Computed values

reaction Mo(CH2CHCH2)Cp(CO)2* → MoCp(CO)2* + CH2CHCH2* on Mo(110) precovered with 11.4 O per nm², surface cell area 1.75 nm² / RPBE//rev-vdW-DF2 (remark: the layer has a lower arrangement that the search missed; the layer rearranges into a higher form than its reference, and a lower one may exist; the clean surface's value is doubtful) / transition-state energy relative to that on the clean surface, both referenced to the gas phase: 4.51 eV
the reaction BH3* + F* → BH2* + HF* on Ru(0001) precovered with 11.8 F per nm², 1.02 nm² cell / r2SCAN+rVV10//rev-vdW-DF2 (remark: the same calculation in rev-vdW-DF2 missed its lab check on clean surfaces' barriers; only an estimate, as no saddle converged; it binds differently on the clean surface) / transition-state energy relative to that on the clean surface, both referenced to the gas phase: 2.86 eV
surface reaction H2O(ads) + F(ads) → HF(ads) + OH(ads) on Rh(111) bearing 11.9 preadsorbed F per nm², surface cell area 1.01 nm² / rev-vdW-DF2 (remark: this method missed its lab check on clean surfaces' barriers; the barrier may be too low, as DFT didn't follow the whole path; it binds differently on the clean surface) / transition-state energy relative to that on the clean surface, both referenced to the gas phase: 1.06 eV
reaction Ir(C2H4)2(acac)* → Ir(C2H4)2* + acac* on Ir(211) precovered with 6.6 CH3 per nm², 1.82 nm² cell, acac: acetylacetonate / RPBE//rev-vdW-DF2 (remark: the barrier may be far too high, as the path may not begin at the reactant's lowest pose; DFT didn't follow the whole path; it binds differently on the clean surface) / transition-state energy relative to that on the clean surface, both referenced to the gas phase: 4.72 eV